First-principles data

A loss peak (mostly the bend of OH bonded to Hf and Si) in the infrared difference spectrum (after less before, reacting groups only, field normal to the surface, 20 cm-1 line width) of the step O-HfCl3* + H2O → O-HfCl2(OH)* + HCl (earlier: HfCl4 binds at O-H and loses Cl as HCl) on hydroxylated α-cristobalite SiO2(101) (single silanols, 4.9 OH/nm²) (cell area 1.6 nm²) was studied in r2SCAN+rVV10 (remark: such values missed their lab check in r2SCAN+rVV10; the product may have lower forms), where its harmonic vibrational wavenumber ν̃ equals 1136 cm^-1.
An N atom (in F4H2MoN; bonded to 2 H and Mo) of the adsorbed product of the step N-MoF5* + NH3 → N-MoF4(NH2)* + HF (earlier: MoF6 binds at N-H and loses F as HF) on β-Si3N4 (0001) with surface densities of 6.0 nm⁻² for NH2 and 6.0 nm⁻² for NH (areal coverage of 0.67 per square nanometer) was studied in r2SCAN ΔSCF on r2SCAN+rVV10 geometries (remark: its lab check passed, but had no case like this; the product may have lower forms; less sure, as electrons probably drifted into a level that the hole pulls down), where its EB(N 1s) (adsorbate-free surface E_vac = 0, calibrated to one experimental line) equals 401.91 eV, its XPS chemical shift of N 1s from the substrate component equals 1.49 eV and its N 1s core-level shift from the substrate line (final-state part only) equals 0.27 eV.
an extra Co atom in hydrogenated amorphous silicon carbonitride (SiCN:H) with 39% H (charge 0, mean over cells' lowest sites) was studied in DD-PBE0 on r2SCAN geometries (remark: not checked against measurements; the glass is a bond-switching model; this method may prefer other sites), where its E_sol (ref. free Co atom) equals -1.49 eV.
In–O bond cleavage in InF2(H2O)-OIn(OH)2(H2O) (a cluster model of In2O3) by HF2⁻ in aqueous solution (with 3 more explicit water molecules and 1 mol dm⁻³ etchant, entering group attaches to the metal first, not the most favourable route found) was studied in PBE0-D3(BJ)/SMD//B3LYP-D4 (remark: this method missed its lab check; the metal has fewer neighbors than in many solids, so may react far more easily than its film; the metal may hold too few waters; ωB97M-V's barriers on metals are below measured ones; forms with a further bridge, which can be much lower, were left out), where its Δ‡G at 25 °C (greatest increase from the reactants or any preceding local minimum) equals 47.8 kJ/mol.
AlN:Zn,Ti (8.33 and 8.33 cat%, respectively), layered hexagonal structure with the layers fixed flat (fully relaxed, single Al40Zn4Ti4N48 SQS) was studied in r2SCAN+rVV10 (remark: the same calculation in HSE06 missed its lab check), where its computed electronic band gap (counting any defect levels) equals 1.64 eV.
An O atom (bonded to 2 Ga and 1 Zn at 1.81 to 2.12 Å) in amorphous InGaZnO4 of low density (5.24 g/cm³) (defect-free, quenched sample 6) was studied in r2SCAN with semicore states (remark: such values missed their lab check; a learned potential made the glass), where its ¹⁷O C_Q equals 5.55 MHz.
Within r2SCAN+rVV10, Cu(110) + 5.6 N/nm² (adsorbed on the bare surface) (0.72 nm² surface cell) (remark: a rebuilt layer, which a real surface needn't reach) is found to have a number of broken back bonds per cell of 12.
Within r2SCAN on r2SCAN+rVV10 geometries, reacted ClF3 (split into Cl (on Ti) and 3 × F (on Ti)) on bare TiN(100) (coverage 0.86 per nm²) (remark: other products may be lower) is found to have a surface work function in the presence of the adsorbate of 4.94 eV.
the splitting of surface-bound Ta(HI)NI into surface-bound TaNI and HI on the nitrogen-terminated (10-11) face of the epsilon phase of TaN was studied in harmonic transition-state theory on rev-vdW-DF2 (remark: this method missed its lab check on barriers), where its log10(k1/s⁻¹), forward step, T = 200 °C equals 9.2, its log10(k1/s⁻¹), forward step, T = 300 °C equals 9.7, its log10(k1/s⁻¹), forward step, T = 400 °C equals 10.0 and its 300 °C reverse rate constant per site at unit coverages, log10(k/s⁻¹) equals 7.7.
Within rev-vdW-DF2//r2SCAN+rVV10, the reaction HF(g) → HF(surface, split or whole) on Si0.5Ge0.5(100)-(2×1) with one H per dimer atom, after taking up 1.6 HF per nm² (1.23 nm² surface cell) (remark: r2SCAN+rVV10 missed its lab check on metals; a rebuilt layer, which a real surface needn't reach; one random arrangement of the alloy) is found to have an avg. reaction energy, zero to current coverage of -1.20 eV and an average reaction energy from 0.8 per nm² to this coverage of -1.33 eV.
A surface Hf atom (bonded to 6 O, and to F of the adsorbate; 1.9 Å below the adsorbate-free surface's top heavy atom; one of 2 alike) beside intact adsorbed octafluorocyclobutane on hydroxylated monoclinic HfO2 (-111) facet with 2.3 terminal OH and 2.3 μ-OH groups per nm² (areal coverage of 0.76 per square nanometer) was studied in PBEsol ΔSCF on r2SCAN+rVV10 geometries (remark: its lab check passed, but had no case like this; its calibration, in a metal, may not carry over; less sure for a transition metal in a compound), where its EB(Hf 4f7/2) (adsorbate-free surface E_vac = 0, calibrated to one experimental line) equals 21.17 eV.
gaseous CuCl(CNMe) (name: chloro(methyl isocyanide)copper) was studied in ωB97M-V without VV10//ωB97X-D3(BJ) (remark: not checked against measurements), where its mean static electronic polarizability volume α′ equals 10.8 Å³.